Li2PuBr6 (P-31m) by r2SCAN+rVV10 -> exfoliation energy 11.6 meV/Å², exfoliation energy 52 meV/atom, layer ionisation energy 7.32 eV
Nb2NiAl3 (P63/mmc), (10-11) surface, ending in half a plane of Ni over 2 Al by r2SCAN -> outer atoms move out from slab middle (Ni) -0.39 Å